Q: What does r2SCAN+rVV10 give for ordered YSb0.5As0.5 (P6_3/mmc) (remark: metallic, and in good metals electrons carry most of the heat)?
A: The Pugh's ductility index (B/G) is 1.54, the longitudinal sound velocity is 4.92 km s⁻¹, the sound velocity vT (shear mode) is 2.90 km s⁻¹, the average speed of sound is 3.21 km s⁻¹, the Debye temperature θD is 318 K and the minimum lattice thermal conductivity is 0.66 W m⁻¹ K⁻¹.

Q: What does r2SCAN+rVV10 give for AgAlP2S6 (C2)?
A: The Pugh's ductility index (B/G) is 1.78, the longitudinal sound velocity is 4.45 km s⁻¹, the sound velocity vT (shear mode) is 2.52 km s⁻¹, the average speed of sound is 2.80 km s⁻¹, the Debye temperature θD is 305 K and the minimum lattice thermal conductivity is 0.71 W m⁻¹ K⁻¹.

Task: estimate the r2SCAN+rVV10 result for C23H32N4 (P1).
Answer: Pugh's ductility index (B/G) 2.03, longitudinal sound velocity 3.80 km s⁻¹, sound velocity vT (shear mode) 2.07 km s⁻¹, average speed of sound 2.31 km s⁻¹, Debye temperature θD 339 K and minimum lattice thermal conductivity 1.1 W m⁻¹ K⁻¹

Task: estimate the r2SCAN+rVV10 result for ethylene glycol (C2H6O2).
Answer: Pugh's ductility index (B/G) 1.67, longitudinal sound velocity 4.11 km s⁻¹, sound velocity vT (shear mode) 2.37 km s⁻¹, average speed of sound 2.63 km s⁻¹, Debye temperature θD 403 K and minimum lattice thermal conductivity 1.3 W m⁻¹ K⁻¹

Q: What does r2SCAN meta-GGA give for BaPd(PO4)2 (R-3)?
A: The Pugh's ductility index (B/G) is 1.45, the longitudinal sound velocity is 5.28 km s⁻¹, the sound velocity vT (shear mode) is 3.17 km s⁻¹, the average speed of sound is 3.50 km s⁻¹, the Debye temperature θD is 448 K and the minimum lattice thermal conductivity is 1.2 W m⁻¹ K⁻¹.

Q: What does r2SCAN meta-GGA give for YFeRh4Ga2 (P4/mmm) (remark: metallic, and in good metals electrons carry most of the heat)?
A: The Pugh's ductility index (B/G) is 2.60, the longitudinal sound velocity is 5.27 km s⁻¹, the sound velocity vT (shear mode) is 2.66 km s⁻¹, the average speed of sound is 2.98 km s⁻¹, the Debye temperature θD is 360 K and the minimum lattice thermal conductivity is 0.97 W m⁻¹ K⁻¹.

Task: estimate the r2SCAN meta-GGA result for Ni12Ti (I4/mmm) (remark: metallic, and in good metals electrons carry most of the heat).
Answer: Pugh's ductility index (B/G) 2.67, longitudinal sound velocity 5.99 km s⁻¹, sound velocity vT (shear mode) 2.99 km s⁻¹, average speed of sound 3.36 km s⁻¹, Debye temperature θD 446 K and minimum lattice thermal conductivity 1.3 W m⁻¹ K⁻¹

Task: estimate the r2SCAN meta-GGA result for K2ReH9 (P-62m).
Answer: Pugh's ductility index (B/G) 2.05, longitudinal sound velocity 3.19 km s⁻¹, sound velocity vT (shear mode) 1.74 km s⁻¹, average speed of sound 1.94 km s⁻¹, Debye temperature θD 252 K and minimum lattice thermal conductivity 0.71 W m⁻¹ K⁻¹

Task: estimate the r2SCAN+U result for MgMn2V2O8 (Amm2).
Answer: Pugh's ductility index (B/G) 2.43, longitudinal sound velocity 6.50 km s⁻¹, sound velocity vT (shear mode) 3.35 km s⁻¹, average speed of sound 3.75 km s⁻¹, Debye temperature θD 482 K and minimum lattice thermal conductivity 1.4 W m⁻¹ K⁻¹

Q: What does r2SCAN meta-GGA give for Al6MoTi (P4/mmm) (remark: metallic, and in good metals electrons carry most of the heat)?
A: The Pugh's ductility index (B/G) is 1.26, the longitudinal sound velocity is 8.09 km s⁻¹, the sound velocity vT (shear mode) is 5.02 km s⁻¹, the average speed of sound is 5.54 km s⁻¹, the Debye temperature θD is 666 K and the minimum lattice thermal conductivity is 1.6 W m⁻¹ K⁻¹.

Q: What does r2SCAN meta-GGA give for ErRh3B (Pm-3m) (remark: metallic, and in good metals electrons carry most of the heat)?
A: The Pugh's ductility index (B/G) is 2.07, the longitudinal sound velocity is 5.40 km s⁻¹, the sound velocity vT (shear mode) is 2.93 km s⁻¹, the average speed of sound is 3.27 km s⁻¹, the Debye temperature θD is 401 K and the minimum lattice thermal conductivity is 1.1 W m⁻¹ K⁻¹.

Task: estimate the r2SCAN+U result for BaTm2NiO5 (Immm).
Answer: Pugh's ductility index (B/G) 1.87, longitudinal sound velocity 5.54 km s⁻¹, sound velocity vT (shear mode) 3.10 km s⁻¹, average speed of sound 3.45 km s⁻¹, Debye temperature θD 434 K and minimum lattice thermal conductivity 1.2 W m⁻¹ K⁻¹

Q: What does r2SCAN+rVV10 give for C12H12CdN4O5S (P-1)?
A: The Pugh's ductility index (B/G) is 3.27, the longitudinal sound velocity is 3.37 km s⁻¹, the sound velocity vT (shear mode) is 1.57 km s⁻¹, the average speed of sound is 1.77 km s⁻¹, the Debye temperature θD is 239 K and the minimum lattice thermal conductivity is 0.75 W m⁻¹ K⁻¹.

Q: What does r2SCAN meta-GGA give for Ti8CoCu3 (P4/mmm) (remark: metallic, and in good metals electrons carry most of the heat)?
A: The Pugh's ductility index (B/G) is 2.17, the longitudinal sound velocity is 6.13 km s⁻¹, the sound velocity vT (shear mode) is 3.28 km s⁻¹, the average speed of sound is 3.66 km s⁻¹, the Debye temperature θD is 442 K and the minimum lattice thermal conductivity is 1.2 W m⁻¹ K⁻¹.

Task: estimate the r2SCAN meta-GGA result for GdIn2Rh (Cmcm) (remark: metallic, and in good metals electrons carry most of the heat).
Answer: Pugh's ductility index (B/G) 3.08, longitudinal sound velocity 3.80 km s⁻¹, sound velocity vT (shear mode) 1.81 km s⁻¹, average speed of sound 2.04 km s⁻¹, Debye temperature θD 217 K and minimum lattice thermal conductivity 0.53 W m⁻¹ K⁻¹

Q: What does r2SCAN meta-GGA give for Al5BaPdPt (Imm2) (remark: metallic, and in good metals electrons carry most of the heat)?
A: The Pugh's ductility index (B/G) is 1.47, the longitudinal sound velocity is 4.87 km s⁻¹, the sound velocity vT (shear mode) is 2.91 km s⁻¹, the average speed of sound is 3.22 km s⁻¹, the Debye temperature θD is 353 K and the minimum lattice thermal conductivity is 0.81 W m⁻¹ K⁻¹.

Q: What does r2SCAN+rVV10 give for AgLaTe2 (P2/m)?
A: The Pugh's ductility index (B/G) is 2.77, the longitudinal sound velocity is 3.01 km s⁻¹, the sound velocity vT (shear mode) is 1.49 km s⁻¹, the average speed of sound is 1.67 km s⁻¹, the Debye temperature θD is 154 K and the minimum lattice thermal conductivity is 0.32 W m⁻¹ K⁻¹.

Task: estimate the r2SCAN meta-GGA result for CdSSeZn (P3m1).
Answer: Pugh's ductility index (B/G) 2.87, longitudinal sound velocity 4.26 km s⁻¹, sound velocity vT (shear mode) 2.08 km s⁻¹, average speed of sound 2.34 km s⁻¹, Debye temperature θD 241 K and minimum lattice thermal conductivity 0.56 W m⁻¹ K⁻¹

Task: estimate the r2SCAN meta-GGA result for SrSiTeO6 (P-31c).
Answer: Pugh's ductility index (B/G) 1.92, longitudinal sound velocity 6.52 km s⁻¹, sound velocity vT (shear mode) 3.61 km s⁻¹, average speed of sound 4.03 km s⁻¹, Debye temperature θD 512 K and minimum lattice thermal conductivity 1.4 W m⁻¹ K⁻¹

Q: What does r2SCAN meta-GGA give for In2Si2O7 (Fd-3m)?
A: The Pugh's ductility index (B/G) is 2.41, the longitudinal sound velocity is 8.05 km s⁻¹, the sound velocity vT (shear mode) is 4.16 km s⁻¹, the average speed of sound is 4.66 km s⁻¹, the Debye temperature θD is 654 K and the minimum lattice thermal conductivity is 2.0 W m⁻¹ K⁻¹.

Q: What does r2SCAN meta-GGA give for MgZr2TiN (P4/mmm) (remark: metallic, and in good metals electrons carry most of the heat)?
A: The Pugh's ductility index (B/G) is 1.74, the longitudinal sound velocity is 6.78 km s⁻¹, the sound velocity vT (shear mode) is 3.87 km s⁻¹, the average speed of sound is 4.30 km s⁻¹, the Debye temperature θD is 496 K and the minimum lattice thermal conductivity is 1.2 W m⁻¹ K⁻¹.

Task: estimate the r2SCAN meta-GGA result for SrAg2MgF6 (P21/c).
Answer: Pugh's ductility index (B/G) 3.44, longitudinal sound velocity 4.49 km s⁻¹, sound velocity vT (shear mode) 2.06 km s⁻¹, average speed of sound 2.32 km s⁻¹, Debye temperature θD 284 K and minimum lattice thermal conductivity 0.81 W m⁻¹ K⁻¹

Task: estimate the r2SCAN+U result for CaMnO2 (Fd-3m).
Answer: Pugh's ductility index (B/G) 2.05, longitudinal sound velocity 7.21 km s⁻¹, sound velocity vT (shear mode) 3.92 km s⁻¹, average speed of sound 4.37 km s⁻¹, Debye temperature θD 564 K and minimum lattice thermal conductivity 1.6 W m⁻¹ K⁻¹

Q: What does r2SCAN+rVV10 give for As2Sb3SeY6 (C2/m) (remark: metallic, and in good metals electrons carry most of the heat)?
A: The Pugh's ductility index (B/G) is 1.52, the longitudinal sound velocity is 4.90 km s⁻¹, the sound velocity vT (shear mode) is 2.90 km s⁻¹, the average speed of sound is 3.21 km s⁻¹, the Debye temperature θD is 320 K and the minimum lattice thermal conductivity is 0.66 W m⁻¹ K⁻¹.